DFT results

| crystal | case | method | remark | change in work function on coating [eV] |
|---|---|---|---|---|
| pristine Pt(111) | ordered monolayer of the thiol C11H25NS (R-SH → RS* + ½ H2, R = 11-aminoundecyl), molecules packed at 3.75 per nm², 1 to a cell | rev-vdW-DF2 | this kind of calculation missed its lab check; such changes were mostly too negative | -1.89 |